| compound | symmetry | case | theory | calculated band gap [eV] | experiment |
|---|---|---|---|---|---|
| Sc₃GaCdZnO₈ | R3m | - | PBE0+D3(BJ)-ATM | 5.07 | - |
| CoIrRuTa | Pmmm | -1.5% biaxial strain in the (100) plane, other dimensions held | r²SCAN | 0.00 | - |
| ordered HgS₀.₂Te₀.₈ | Cm | on the lattice of Cd5STe4 | PBEsol0 | 0.55 | - |
| ordered W₀.₅Mo₀.₅ | C2/m | - | WC | 0.00 | - |
| low cristobalite (SiO₂) | - | at 8 GPa | GGA-PBEsol | 5.79 | SiO2 (phase not stated) at ambient pressure: band gap = 9.0 eV (indirect) |
| PbSi7C4Ge4 | P3m1 | - | rev-vdW-DF2 | 0.00 | - |
| Sn2Si2Ge3C | Cm | -1.5% biaxial strain in the (100) plane | GGA-PBE | 0.00 | - |
| LaFeO3 | Pm-3m | - | PBE+U | 0.37 | - |
| NiAs-type PtBi | P6₃/mmc | - | rSCAN | 0.00 | band gap = 0 eV (B8_1, a metal, no gap) |
| ZnHgCdTe₃ | Cm | - | r²SCAN | 0.68 | - |
| SnTiSr₂O₆ | I4/m | +0.8% uniaxial strain along [100] | r2SCANh | 4.41 | - |
| InYN₂ | P4/nmm | - | HSE06@PBE | 1.70 | - |
| Na3InF6 | Fm-3m | at 20 GPa | LDA | 5.31 | - |
| Zn₃CdMg₂O₆ | Cm | -0.75% uniaxial strain along [001] | r2SCAN+D3(BJ) | 1.63 | - |
| TaLaO₄ | P4̄m2 | - | HSE06@PBE | 3.91 | - |
| rhombohedral LaAlO3 | R-3c | +2.25% uniaxial strain along [11-20], other dimensions held | PBE0 | 6.04 | unstrained LaAlO3 (perovskite, R-3c): band gap = 5.6 eV |
| HTaO3 | R-3c | - | LDA | 2.34 | HTaO3 (phase not stated): optical gap = 4.7 eV (powder, described as N-doped, UV-vis diffuse reflectance) |
| rock salt BaS | Fm3̄m | - | PW91 | 2.24 | band gap = 4.0 eV |
| ordered Ge₀.₅Si₀.₅O₂ | C2 | at 12 GPa | GW (G0W0@PBEsol) | 7.05 | - |
| ordered In₀.₂₅Al₀.₇₅As | Cm | -2% uniaxial strain along [001] | HSE06 | 1.90 | - |
| MoWSn₂S₈ | Pmm2 | +3% uniaxial strain along [100] | LDA | 0.00 | - |
| Mo2WN3 | P-6m2 | on the lattice of Mo2CrN3 | GGA-PBE | 0.00 | - |
| TaPb₂AlO₆ | Pmm2 | - | r²SCAN | 2.06 | - |
| LiICl₂ | R3̄m | at 3 GPa | PBE+SOC | 0.91 | - |
| Al₂GaIn₃N₆ | P3m1 | -1.2% biaxial strain in the (11-20) plane | HSE06@PBE | 1.70 | - |
| RuLaBa₂O₆ | C2/m | - | mBJ | 1.62 | - |
| WZrLi₂O₆ | R3 | -1% biaxial strain in the (0001) plane | HSE06@PBE | 5.06 | - |
| SiGe₅ | I4̄m2 | - | rev-vdW-DF2 | 0.21 | - |
| TiSiO₄ | F4̄3m | at 2 GPa | BLYP | 4.02 | - |
| GaIn₅Se₆ | - | 2D form, +0.75% biaxial strain in its plane | PBE0@PBE | 2.69 | - |
| 2H-WSe₂ | P6₃/mmc | at 2 GPa | LDA | 0.72 | WSe2 (2H, P63/mmc) at ambient pressure: band gap = 1.2 eV (bulk, indirect) |
| half-Heusler LuPtBi | F-43m | - | rSCAN | 0.00 | - |